* CsRb₂Au₃Br₆ [C2/m, #12], using the CsK₂Au₃Br₆ cell parameters: PBEsol (remark: without LO-TO splitting) highest-frequency Γ mode without LO–TO splitting 258 cm-1
* KCa2Cd2As3 [R-3m]: SevenNet-l3i5 (machine-learned potential) lowest q = 0 optical phonon frequency ν_opt (minus sign if imaginary) 34.49 cm-1
* Hg₈SSe₇ [P3m1, #156]: PET-OMAD-S (machine-learned potential) volume 28.4 Å3/atom
* Y₂RuSi [Amm2, #38]: PBEsol electronic density of states near the Fermi level (within about 0.2 eV) 0.622 states/eV per atom, average vF 3.010 10⁵ m/s, Voigt–Reuss–Hill shear modulus 33.05 GPa, Young's modulus E in the Hill approximation 88.48 GPa, Drude plasma energy ħω_p averaged over directions 2.952 eV, directionally averaged resistivity–mean free path product 20.48 10⁻¹⁶ Ω m²
* MgSnO₃ [Pnma, #62]: rigid-ion Morse (force field) volume 11.1 Å3/atom
* CoMoN₂ [P6₃mc, #186]: HSE06 electronic density of states near the Fermi level (within about 0.2 eV) 0.098 states/eV per atom, spin polarization near EF -40.89 %, largest atomic spin magnetic moment 2.378 Bohr magnetons
* Si4GeSn3 [P2]: r²SCAN shortest center-to-vertex distance in the Sn coordination polyhedron 2.579 angstrom, maximum distance from Sn to its first-shell neighbors 2.729 angstrom
* Li₃Sc₃Ag₃Al₂Ga [Imm2, #44], biaxially strained by -1% in the (001) plane: PET-MAD-S 1.6 (machine-learned potential) (remark: without LO-TO splitting) highest-frequency Γ mode without LO–TO splitting 390 cm-1
* HgSb₂F₈ [C2/m, #12]: r²SCAN volume 16.3 Å3/atom
* Zr₄RuCu [P4/mmm, #123]: r²SCAN E_form -0.29 eV atom⁻¹
* Li₂CuVS₃Se [Cm, #8]: r2SCAN+SOC E_form -1.06 eV atom⁻¹
* Li₂PtO₃ [C2/m, #12], ε_[100] = +2.25%, uniaxial: r²SCAN (remark: without LO-TO splitting) highest-frequency Γ mode without LO–TO splitting 604 cm-1
* CdAgCl₃ [P3̄1m, #162]: LDA (remark: doubtful) mh* (harmonic average over directions) 1.103 mₑ
* RbKAg₂Se₂ [P3̄m1, #164]: SCAN calculated band gap Eg 0.44 eV
* Zn₂SSe [I4̄2d, #122], biaxially strained by +0.5% in the (110) plane: HSE06 (remark: without LO-TO splitting) highest-frequency Γ mode without LO–TO splitting 304 cm-1
* LaYCo₂Ge₂Si₄ [Amm2, #38]: r²SCAN (remark: without LO-TO splitting) highest-frequency Γ mode without LO–TO splitting 400 cm-1